compound, system, method, remark, nuclear quadrupole coupling constant C_Q of ⁶⁷Zn [MHz], quadrupolar asymmetry parameter ηQ
"InGaZnO4 (amorphous, low density, 5.24 g/cm³)", "Zn atom (bonded to 4 O; 3.74 Å from the defect) at an O vacancy (charge 0; the missing O was bonded to 1 In, 1 Ga and 1 Zn; nearest metals In at 1.4 Å, Ga at 1.4 Å, Zn at 2.6 Å, Zn at 3.4 Å and Zn at 3.5 Å)", DFT-r2SCAN, such values missed their lab check; a learned potential made the glass, -16.9, 0.66